DFT results

C49 TiSi₂(001) slab, 3.6 Å thick; r2SCAN meta-GGA; density of states within about 0.2 eV of the Fermi energy 0.629 states/eV per atom
In₃PAsSb(112̄0) slab (space group P3m1, No. 156), 6.5 Å thick; DFT (PBEsol); valence band maximum below the vacuum level 4.92 eV
H₄PF (space group P6₃mc, No. 186), O substitutional on F, sublattice concentration 1/6; r2SCAN meta-GGA; total spin magnetic moment of the cell 1 Bohr magnetons; highest spin moment of any atom 0.093 Bohr magnetons
BN, sheet; SCAN; valence band maximum below the vacuum level 6.06 eV
Ti₂Cu(100) slab (space group I4/mmm, No. 139), 5.8 Å thick; vdW-DF-C09; theoretical energy band gap 0.00 eV
Hf₂Ta₃NbN₆ (space group P6̄m2, No. 187), Sb substitutional on Nb, sublattice concentration 1/4; DFT (PBEsol); density of states within about 0.4 eV of the Fermi energy 0.297 states/eV per atom
SnSi₅C₆(101̄0) slab (space group P31m, No. 157), 14.3 Å thick; DFT (PBE); E_vac − E_CBM 4.11 eV
Te, (0001) film, about 12 Å thick, with S for the outermost Te; HSE03; theoretical energy band gap 0.00 eV
TiSi₃C₄(112̄0) slab (space group P3m1, No. 156), 6.3 Å thick; DFT-LDA; valence band maximum below the vacuum level 5.18 eV
zinc-blende GaN(110) slab (space group F4̄3m, No. 216), 11.3 Å thick; DFT (PBE); γ_surf 1.71 J m-2
β-SrSi₂(110) slab, 6.3 Å thick; PBE+D3; electron work function 3.49 eV
ZrHf2CN2 (space group C2); MACE-MPA-0 (machine-learned potential); heat of formation -1.59 eV atom⁻¹
α-Nb₂C (space group Pnma, No. 62), neutral Nb self-interstitial, 24-atom supercell, C-rich conditions; RPBE (remark: doubtful: it includes the strain energy of another functional's geometry); E_form 7.91 eV
Mg2SnGeO6 (space group R3), neutral Ge vacancy, 40-atom cell; DFT (PBE); average nearest-neighbor outward relaxation at the defect site 0.243 angstrom; max. displacement of host atoms 0.299 angstrom
GeBiGaSe₄, isolated sheet; optB88-vdW; E_vac − E_CBM 5.03 eV
Pb₂SSe(112̄0) slab (space group R3̄m, No. 166), 8.5 Å thick; DFT (PBEsol); valence band maximum below the vacuum level 4.67 eV